crystal, case, theory, remark, result
low quartz (silica), "Se dopant on an O site (Se_{O}), net magnetization 1 μB (q = -1), 0 μB (q = -2), metastable geometry for q = -2", DD-r2SCAN, one charge is never the lowest (negative U); it has rearranged away from the named sites; one vibration describes it poorly; such values missed their lab check, "Huang–Rhys factor on the q = -1 potential energy surface, starting from the q = -2 structure 150; accepting-mode phonon energy ħΩ for charge state -1, along the -1/-2 configuration coordinate 20 meV; Huang–Rhys factor on the q = -2 potential energy surface, starting from the q = -1 structure 76; accepting-mode phonon energy ħΩ for charge state -2, along the -1/-2 configuration coordinate 21 meV; PL band width W(0 K) for hole capture by the -2 state 0.52 eV"
amorphous InGaZnO4 with a low mass density of 5.53 g cm⁻³, metal with a share of the trapped electrons at interstitial H (charge -1; with two electrons trapped on metals), r2SCAN ΔSCF, not checked against measurements; a learned potential made the glass; some sites may ionize in a larger cell; most sites include a lasting rearrangement of the glass; most sites are probably less stable than at charge +1, 1-standard-deviation spread of the Ga 2p XPS chemical shift over the 7 sites at which that atom is gallium 0.38 eV